The reaction Ru(tmm)(CO)3 → Ru(tmm)(CO)2* + CO (Ru(tmm)(CO)3 = tricarbonyl(trimethylenemethane)ruthenium) at a full inhibitor layer of acetic acid (bound by AcOH + OH* → C2H3O2* + H2O; 3.4 per nm²), less one molecule per cell, on amorphous SiO2 with 4.1 OH per nm² (1.45 nm² cell, gas at 10 Pa) was studied in transition-state theory on rev-vdW-DF2//r²SCAN+rVV10 (remark: not checked against measurements; one patch of a glass that a learned potential made; the slab has a lower form; with estimated vibrations), where its log10 of the rate constant of the reaction from the adsorbed state in s⁻¹ (250 °C) equals -5.0.